Within r²SCAN, Ni2Sn5 in I4/m, no. 87 is found to have a volume of 21.4 Å³ per atom. The (01-11) surface of SrAl2C2 in P-3m1 was studied in r²SCAN, where its ionization potential equals 2.87 eV. Within RPBE, a (10-10) slab of CuSb in P6_3/mmc, no. 194 is found to have an adsorption energy of S by RPBE of 0.39 eV. Within DD-RSH-CAM with spin-orbit coupling, ScSb3O6(PO4)2 in R-3m, no. 166 is found to have a computed band gap of 6.95 eV. Y17Zr20N40 in R3m, no. 160 was studied in PBEsol, where its bulk modulus equals 195 GPa. Within r²SCAN, Li2Ta5Ru3Ir3Al2Sn3 in Imm2, no. 44 is found to have a density of 12.33 g/cm³, an energy above competing phases of 86 meV/atom and a cohesive energy of 6.15 eV/atom. Ni8O9 in P-31m, no. 162 was studied in r2SCAN+U, where its density equals 6.36 g/cm³, its energy above competing phases equals 75 meV/atom and its states at Fermi level equals 0.36 per eV per atom. ordered LiBaSr0.5Ca0.5SiN3 in C2/c, no. 15 was studied in DD-r2SCANH with spin-orbit coupling, where its excess of the least direct gap over the band gap by DD-r2SCANH equals 0.02 eV. Tl3Al5O12 in Ia-3d was studied in HSE06, where its computed band gap equals 2.52 eV. In32Sn2Bi30O in Pm, no. 6 was studied in r2SCAN+rVV10, where its volume equals 30.1 Å³ per atom. CeGeO4 (cerium(IV) germanate) in I4_1/a, no. 88 was studied in r²SCAN, where its energy of formation equals -2.74 eV per atom. Within r²SCAN, a (201) slab of Co2SiP in C2/m, no. 12 (treated as non-magnetic) is found to have a work function of 4.43 eV.